First-principles data

r2SCAN on HSE06 geometries predicts that Cu on Zn's site next to Ga on Zn's site in wurtzite ZnO [P63mc] (charge +1, spin 1/2, about C1 symmetry, nucleus: Zn with 4 O at 1.96 to 1.99 Å, 3.17 Å from the atom with the most spin) has a zinc-67 nuclear quadrupole coupling constant (NQCC) of -3.63 MHz and a spin density integrated over the atom's Voronoi cell of 0.002 electrons.